Compound & Case & Theory & Remark & Result \\
\hline
bulk AlN (P63mc) in which tin occupies 6.25% of the aluminum positions (impurity density 3.0×10²¹ cm⁻³) & periodic neutral impurities, r2SCAN lattice of the undoped host, spin-orbit coupling neglected & HSE06 on r²SCAN geometries & not checked against measurements; one dopant per cell can't show mixed charge states & number of free carriers per dopant in the host's bands 0.00 \\
3C-SiC (F-43m) containing 3.0×10²¹ cm⁻³ of substitutional Ti_Si (6.25% of the Si sublattice) & periodic neutral impurities, r2SCAN lattice of the undoped host, spin-orbit coupling neglected & TASK on r²SCAN geometries & not checked against measurements & number of free carriers per dopant in the host's bands 0.00 \\
heavily S-doped In2O3 (Ia-3) with 2.08% substitution on the O sublattice (9.5×10²⁰ cm⁻³) & periodic neutral impurities, r2SCAN lattice of the undoped host, spin-orbit coupling neglected & HSE06 on r²SCAN geometries & not checked against measurements & number of free carriers per dopant in the host's bands 0.00; computed band gap of the undoped host 2.587 eV \\
2H-stacked MoS2 (P63/mmc) in which bromine substitutes for 1.56% of the sulfur atoms (impurity density 5.8×10²⁰ cm⁻³) & bulk van der Waals crystal, ordered neutral dopants, lattice fixed at undoped-host r2SCAN+rVV10 values, m (Cs) site, without spin-orbit coupling & LAK on r²SCAN+rVV10 geometries & not checked against measurements; another form is close in energy, and other methods may prefer it; one dopant per cell can't show mixed charge states & number of free carriers per dopant in the host's bands 0.00 \\
W-doped MgZnO2 (Pmc2₁), 6.25% W_Zn, 1.3×10²¹ cm⁻³ & ordered alloy, periodic array of neutral dopants, at the undoped r2SCAN lattice, site symmetry 1, no spin-orbit coupling & LAK on r²SCAN geometries & not checked against measurements; another form is close in energy, and other methods may prefer it; one dopant per cell can't show mixed charge states & number of free carriers per dopant in the host's bands 0.00 \\
bulk AlN (P63mc) in which gallium occupies 2.78% of the aluminum positions (impurity density 1.3×10²¹ cm⁻³) & periodic neutral impurities, r2SCAN lattice of the undoped host, spin-orbit coupling neglected & LAK on r²SCAN geometries & not checked against measurements & number of free carriers per dopant in the host's bands 0.00 \\
2H-stacked MoS2 (P63/mmc) in which chlorine substitutes for 1% of the sulfur atoms (impurity density 3.7×10²⁰ cm⁻³) & bulk van der Waals crystal, ordered neutral dopants, lattice fixed at undoped-host r2SCAN+rVV10 values, m (Cs) site, without spin-orbit coupling & r²SCAN on r²SCAN+rVV10 geometries & not checked against measurements; another form is close in energy, and other methods may prefer it; one dopant per cell can't show mixed charge states & number of free carriers per dopant in the host's bands 0.00 \\
C2/m β-Ga2O3 with 8.33% Pb-for-Ga substitution (3.2×10²¹ dopants per cm³) & periodic supercell, dopant charge state q = 0, site next to 6 O, undoped r2SCAN cell parameters, site point group m, SOC not included & HSE06 on r²SCAN geometries & not checked against measurements; one dopant per cell can't show mixed charge states & number of free carriers per dopant in the host's bands 0.00 \\
C2/m β-Ga2O3 with 4.17% As-for-Ga substitution (1.6×10²¹ dopants per cm³) & periodic supercell, dopant charge state q = 0, site next to 6 O, undoped r2SCAN cell parameters, site point group m, SOC not included & r2SCAN & not checked against measurements; another form is close in energy, and other methods may prefer it; one dopant per cell can't show mixed charge states & number of free carriers per dopant in the host's bands 0.00 \\
AlSb (F-43m) with C on 3.12% of the Al sites (5.4×10²⁰ cm⁻³) & periodic array of neutral dopants, at the undoped r2SCAN+rVV10 lattice, no spin-orbit coupling & r2SCAN & not checked against measurements; one dopant per cell can't show mixed charge states & number of free carriers per dopant in the host's bands 0.00 \\
AlP (F-43m) with C on 3.12% of the Al sites (7.6×10²⁰ cm⁻³) & periodic array of neutral dopants, at the undoped r2SCAN lattice, no spin-orbit coupling & LAK on r²SCAN geometries & not checked against measurements; one dopant per cell can't show mixed charge states & number of free carriers per dopant in the host's bands 0.00 \\
Zr-doped MgZnO2 (Pmc2₁), 12.5% Zr_Mg, 2.6×10²¹ cm⁻³ & ordered alloy, neutral dopants (periodic supercell), pristine r2SCAN lattice, site symmetry Cs, spin-orbit coupling excluded & r2SCAN & not checked against measurements; the host is distorted throughout the cell; another form is close in energy, and other methods may prefer it; one dopant per cell can't show mixed charge states & number of free carriers per dopant in the host's bands 0.00 \\